Q: What does r2SCAN on HSE06 geometries give for a vacant O site (Va(O)) in hexagonal lanthana (charge +1, spin 1/2, on the O site with 6 La at a mean 2.73 Å, about D3d symmetry, nucleus: La with 6 O at 2.30 to 2.72 Å, with the most spin, mean of 6 alike) (remark: the isotropic part lacks core polarization)?
A: The isotropic ¹³⁹La hyperfine coupling a is 141 MHz and the axial ¹³⁹La hyperfine coupling b (A∥ = a + 2b) is 22.2 MHz.